We ran PBEsol on V3C in Cmcm (remark: without LO-TO splitting) and found that its ω_max(Γ) is 619 1/cm. When a neutral vacancy on the Ta sublattice (V_{Ta}) in TiTa₂AlC₂ in P6₃/mmc, #194 (supercell size: 48 atoms) is calculated with r²SCAN+SOC, the N(E) within ~0.4 eV of EF is 0.287 states/eV per atom. We ran HSE06 on K₂PdF₆ in P3̄m1, #164 and found that its calculated width of the largest electronic gap close to EF is 4.399 eV and its calculated electronic gap between occupied and empty levels is 4.399 eV. We ran vdW-DF-C09 on Hg substituting for Al (Hg_{Al}) (site 1 of 2) in ordered Ga₀.₂₅Al₀.₇₅P in Pmm2, #25 (1 of 12 replaced) (remark: doubtful: it includes the strain energy of another functional's geometry) and found that its ΔE_sub is 2.3 eV.